DFT results

[WC] pyrite-type zinc diselenide, (110) facet, 9.0 Å thick: ionization potential (IP) = 5.16 eV
[DFT (LDA)] monoclinic Hf2Se6Zr (C2/m), atomically thin sheet, 2L: ionization potential (IP) = 5.65 eV